DFT results

At the DFT-HSE06 level, Al_As (next to 3 Pd and 6 Y) in YPdAs (P31m) (sublattice concentration 1/9) (remark: doubtful: it includes the strain energy of another functional's geometry) shows a substitution energy of 2.73 eV.
According to r²SCAN+D3(BJ)-ATM, Br_C in Mo₂GaC MAX phase (P6₃/mmc) (sublattice concentration 1/8) has a substitution energy of 4.05 eV.
According to DFT-r2SCAN, Hg_Zn in ordered Cs₂Cd₀.₅Zn₀.₅Pb (C2/m) (sublattice concentration 1/4) has a substitution energy of -0.40 eV.
According to BEEF-vdW, Rh_Zn in kesterite copper zinc tin sulfide (sublattice concentration 1/4) (remark: doubtful) has a substitution energy of 2.08 eV.
According to DFT-r2SCAN, Sn_P (next to 4 In) in ordered In₀.₄Al₀.₆P (I4̄m2) (sublattice concentration 1/25) has a substitution energy of 2.42 eV.
According to r²SCAN+SOC, W substituting for Ti in ScTiNi4Al2 (P4/mmm) (1 in 4) has a substitution energy of 1.64 eV.
According to N12, Mn substituting for Sn in rock-salt SnSe (Fm-3m) (1 in 16) (remark: doubtful) has a substitution energy of 0.98 eV.
At the DFT-PBEsol level, Ga substituting for Sn in Cu2HgSnSSe3 (Cm) (1 in 4) shows a substitution energy of -0.51 eV.
At the DFT (LDA) level, Pb_Ga in Hf₄FeGa (P4/mcc) (sublattice concentration 1/4) (remark: doubtful: it includes the strain energy of another functional's geometry) shows a substitution energy of 1.22 eV.
According to PET-MAD-S 1.6 (machine-learned potential), Sr substituting for Mg in Mg2RuH4 (Cmcm) (1 in 16) has a substitution energy of 0.23 eV.
At the DFT-r2SCAN level, Sb_As in AsP₃ (R3) (sublattice concentration 1/18) shows a substitution energy of 0.20 eV.
At the DFT-r2SCAN level, Ge_Cu in chalcopyrite copper aluminum sulfide (I4̄2d) (sublattice concentration 1/10) shows a substitution energy of 3.54 eV.
At the DFT (LDA) level, Zn_Mg in Li₂MgCl₄ (Cmmm) (sublattice concentration 1/4) (remark: doubtful: it includes the strain energy of another functional's geometry) shows a substitution energy of 2.43 eV.
According to r²SCAN+rVV10, As substituting for Te in Pt2Se3Te (P2/m) (1 in 4) has a substitution energy of 0.13 eV.
At the vdW-DF2 level, Sb_As (site 3 of 5) in Al₂B₄PAs₅ (Cm) (sublattice concentration 1/15) shows a substitution energy of 0.83 eV.
At the MS1 level, Sb_Si (8-fold site) in Sc₂Pt₄AlSi₃ (P4̄m2) (sublattice concentration 1/12) (remark: doubtful: it includes the strain energy of another functional's geometry) shows a substitution energy of 0.70 eV.